According to r2SCAN, orthorhombic La₂SnO₅ (space group Pnma) has a 1D u_rms(La) at 298 K of 0.097 angstrom, a 1D u_rms(Sn) at 298 K of 0.067 angstrom and a 1D u_rms(O) at 298 K of 0.103 angstrom.

At the r2SCAN+U level, V2O3 (space group P-1) (at 600 K) shows a frequency at which the normalised accumulated lattice thermal conductivity for 100 nm crystallites reaches 50% of 125 cm-1 and a frequency at which the normalised accumulated lattice thermal conductivity for 100 nm crystallites reaches 90% of 336 cm-1.

According to r2SCAN + SOC, electron carriers in kuksite (Pb₃Zn₃(TeO₆)(PO₄)₂) has a thermopower at 300 K for a doping level of 1e+18 cm⁻³ of -420 μV/K, a thermopower at 300 K for a doping level of 1e+19 cm⁻³ of -228 μV/K and a thermopower at 300 K for a doping level of 1e+20 cm⁻³ of -77 μV/K.

According to HSE06 + SOC, hole-type charge carriers in rhombohedral Cu₃TaSe₃S (space group R3m) has a largest ratio of power factor to scattering time at 300 K of 12 ×10¹⁰ W/(m K² s), a largest ratio of power factor to scattering time at 600 K of 35 ×10¹⁰ W/(m K² s) and a largest ratio of power factor to scattering time at 900 K of 52 ×10¹⁰ W/(m K² s).

At the r2SCAN level, tetragonal CuAl₂AsSe₂ (space group I-4m2) (600 K) shows a cubic anharmonic force as a percentage of the harmonic force at classical thermal displacements of 26, a percentage share of four-phonon interactions in the scattering of heat-conducting phonons of 27 and a coherences' conductivity κC as a percentage of total lattice thermal conductivity of 4.

At the r2SCAN + SOC level, tetragonal AgZnAsO₄ (space group I-4) shows an equilibrium electron-hole pair density of the undoped crystal at 900 K of 2.3e+16 per cm³.

At the r2SCAN level, BaY2Si3O10 (space group P21/m) (at 300 K) shows a cubic anharmonic force as a percentage of the harmonic force at classical thermal displacements of 13, a percentage share of four-phonon interactions in the scattering of heat-conducting phonons of 8 and a coherences' conductivity κC as a percentage of total lattice thermal conductivity of 12.

According to r2SCAN, NdCrS3 (space group Pnma) has a phonon cut-off frequency ν_max of 381 cm-1, a frequency of the highest longitudinal optical (LO) mode at the Γ point of 380 cm-1, an average phonon frequency ⟨ω⟩ of 219 cm-1, a ΘD from the first moment of the phonon DOS of 419 K, a width of the largest phonon bandgap of 0 cm-1 and an E_ZPE of 40.6 meV atom⁻¹.